Computed values

B3LYP-D4/C-PCM predicts that the second transition state in the aqueous oxidation of the Si-C bond of Si(OSiH3)2(OH)-CH3 (a cluster model of a low-k organosilicate) by H2SO5 (3 further explicit waters, etchant at 1 mol/L, its parts already together, multistep oxidation; at this point: C-O forms, Si-C breaks, O-O breaks and 2 H transfers) has a silicon–carbon separation along the bond to the leaving group of 2.015 Å and an imaginary frequency (absolute value) of 510 cm-1.
ωB97X-D3(BJ) predicts that the gas-phase ligand exchange SiH(CH3)2(N(CH3)2) + AlH3 → SiH2(CH3)(N(CH3)2) + AlH2(CH3) has a r(Si–C) of the reacting bond in the first reactant of 1.87 Å, a Si–C Mayer bond order in the first reactant (reacting bond) of 1.12, a Hirshfeld stockholder charge of the first reactant's silicon atom of 0.39 e, a reacting Al-H bond distance in reactant 2 of 1.59 Å, a Mayer bond index for the Al-H bond that reacts in the second reactant of 0.95 and a q<sub>Hirshfeld</sub>(Al) in reactant 2 of 0.49 e.
B3LYP-D4/C-PCM gives the intermediate in the aqueous oxidation of the Si-C bond of Si(OH)2F-CH3 (a cluster model of a low-k organosilicate) by H2SO5 (3 further explicit waters, etchant at 1 mol/L, its parts already together, multistep oxidation; at this point: adduct) a silicon–carbon separation along the bond to the leaving group of 1.857 Å.
ωB97X-D3(BJ) gives the entrance-channel complex of the gas-phase Ti(CH<sub>3</sub>)Cl<sub>3</sub> + SiH<sub>3</sub>N(CH<sub>3</sub>)<sub>2</sub> → Ti(N(CH<sub>3</sub>)<sub>2</sub>)Cl<sub>3</sub> + SiH<sub>3</sub>CH<sub>3</sub> exchange reaction (spin-zero state) a Si–C distance (bond formed in the reaction) of 3.55 Å and a Mayer bond order of the Si–C bond formed in the reaction of 0.00.
ωB97X-D3(BJ) gives the transition state of the gas-phase protolysis SiCl(CH3)3 + CH3CH2OH → SiCl(CH3)2(OCH2CH3) + CH4 (singlet path) a r_Si–C (breaking bond) of 2.21 Å, a MBO(Si–C) for the breaking bond of 0.69, a r_H–O (breaking bond) of 1.10 Å, a MBO(H–O) for the breaking bond of 0.55, a length of the forming Si–O bond of 1.80 Å and a Mayer bond order of the forming Si-O bond of 0.73.